Simulation summary

We ran rev-vdW-DF2//r2SCAN+rVV10 on a neutral S atom on As's site in clean (2×2)-reconstructed GaAs(111)B surface (in-plane supercell area 1.66 nm²) (remark: r2SCAN+rVV10 missed its lab check) and found that its threefold-site surface segregation energy relative to the fifth atomic layer (negative if favorable) is -0.39 eV.
We ran rev-vdW-DF2//r2SCAN+rVV10 on a neutral Sn atom on In's site in clean InN(0001)-(2×2) with In adatoms (in-plane supercell area 1.30 nm²) (remark: r2SCAN+rVV10 missed its lab check; its electronic state is in doubt; the polar slab has an unscreened field) and found that its threefold-site surface segregation energy relative to the fifth atomic layer (negative if favorable) is 0.08 eV.